First-principles data

## Ga4AlPN6 [#146]
PBEsol results
static permittivity: 23.6

## wolfram [#223]
vdW-DF2 results
density of states within about 0.2 eV of the Fermi level: 0.386 states/eV per atom

## PdNiPtSi2 [#26], +2.4% (100) biaxial strain
HSE06 results
volume: 13.4 Å³/atom

## Mg2BeCd3Se6 [P3m1]
r²SCAN results
mean electron mass: 0.17 m_e